{"compound": "Cu", "space_group": "Fm-3m", "system": "cleavage fracture on a (111) plane decorated with Se_Cu substitutional defects, 4.52 Se per nm² or 1 per 4 primitive cells of the plane, neutral cell, cut between atomic planes 2.06 Å apart", "method": "r²SCAN+rVV10 on r²SCAN geometries", "remark": "the same calculation in r2SCAN missed its lab check", "relaxed ΔW_sep per Se atom (bulk-to-surface E_seg, negative if embrittling) [eV]": -1.95, "relative change in relaxed cleavage energy compared with the pristine crystal [%]": -37.8}